Computed values

Formula, Symmetry, Case, Theory, Remark, Result
SiMe3F adsorbed on bare NiAl(110), -, "coverage 1.08 per nm², intact", r2SCAN+rVV10, -, "E_def(surface) 0.04 eV; adsorbate contribution to the deformation energy 0.07 eV; interaction term of the adsorption energy, with adsorbate and surface in their deformed geometries -0.59 eV; nonlocal correlation contribution to the adsorption energy (dispersion) -0.31 eV"
"lanthanum–titanium co-doped tetragonal Hf0.5Zr0.5O2 (P42/nmc), on 6.25% and 3.12% of cation sites respectively, with 1.56% of O sites vacant as compensation", -, "stress-free, one quasi-random Zr15Hf14La2TiO63 cell", HSE06, "the same calculation in r2SCAN+rVV10 missed its lab check; the tetragonal cell is distorted, and is tetragonal only on average", "⟨ε^S⟩, static relative permittivity 42.2; lowest eigenvalue of the clamped static dielectric tensor 21.1; intermediate principal low-frequency dielectric constant at constant strain, ionic plus electronic 43.7; largest principal static dielectric constant at fixed strain 61.8"
a-Al2O3/a-InGa3Zn2O8 interface with a nearby oxygen vacancy, -, "0.7 Å into the amorphous Al2O3 from interface 1, total charge +2, reaction: H in the O vacancy + H on a nearby anion → the vacancy + H2", HSE06 + transition-state theory with a kT/h prefactor, one path at one site in one model; not checked against measurements, "common logarithm of the forward rate coefficient in s⁻¹, with zero-point correction, at 125 °C 4.0; common logarithm of the forward rate coefficient in s⁻¹, with zero-point correction, at 400 °C 7.9; log10 of the reverse-reaction rate per second with zero-point vibrational energy correction, 125 °C 6.9; log10 of the reverse-reaction rate per second with zero-point vibrational energy correction, 400 °C 9.6"
Si segregated at the Σ9 (114)[1-10] symmetric tilt grain boundary in fcc Rh, -, "substituting on the most open Rh site, one solute atom per 1.23 nm²", r2SCAN, this method missed its lab check, E_seg relative to a substitutional site in bulk Rh (negative if bound) 0.12 eV
Pca2_1 Hf0.5Zr0.5O2 (101) slab in vacuum (8 cation layers), -, "polar axis c, Hf and Zr in alternate planes, in-plane lattice relaxed, with areas as cut, with 1 × (OH⁻ added on the positive face and H⁺ added on the negative face) per 37 Å² cell", r2SCAN+rVV10, not checked against measurements, "eff. coordination no., cation layer 7 from the positive-polarization side 6.3; eff. coordination no., cation layer 8 from the positive-polarization side 5.2"
amorphous InGaZnO4 generated with a cooling rate of 3 K/ps, -, "Ga atom (bonded to 4 O; 3.63 Å from the defect) at interstitial H (charge -1; as H on metal; nearest metals Zn at 1.6 Å, In at 1.8 Å, In at 3.4 Å, In at 3.4 Å and Zn at 3.4 Å)", r2SCAN, such values missed their lab check; a learned potential made the glass; usually not the lowest form at this charge; includes a lasting rearrangement of the glass, C_Q(⁷¹Ga) 22.7 MHz; quadrupole asymmetry parameter η 0.33
MoSn2, P6222, r2SCAN structure, HSE06, -, Sharvin conductance per unit area through the (0001) plane 0.0955 ×10¹⁵ S/m²; Sharvin conductance per unit area through the (10-10) plane 0.267 ×10¹⁵ S/m²; Sharvin conductance per unit area through the (11-20) plane 0.271 ×10¹⁵ S/m²; Sharvin conductance per unit area through the (10-11) plane 0.258 ×10¹⁵ S/m²
alpha-alumina, -, "H at an interstitial site next to a N dopant on an O site, in its lowest form at each charge", HSEsol, not checked against measurements, "relaxation volume in charge state 0 3.4 Å^3; rate of change of formation energy with (001) in-plane biaxial tensile strain at charge 0 -66 meV/%; strain derivative of the defect formation energy for uniaxial stress along [100] (tensile strain positive), charge state 0, minimum over defect orientations -34 meV/%; dE_f/dε for uniaxial stress ∥ [100] (ε > 0 in tension, q = 0, max. over orientations) -16 meV/%"